Calculated properties

| Compound | Space group | Functional | Static dielectric constant ε0 |
|---|---|---|---|
| CsHS | P2₁/m | r²SCAN | 6.5 |